## Sr2SiO3Cl2(100) surface (I4/m), terminated by a half layer of Sr4O4Cl2 over Si
r²SCAN results
occupied surface-state level above the bulk VBM: 0.19 eV
unoccupied surface-state position below the conduction band edge: 0.82 eV
directionally averaged tensile surface stress: -0.3 N/m